PtCdSeTe (space group P4/mmm) by optB88-vdW → enthalpy of formation -0.17 eV per atom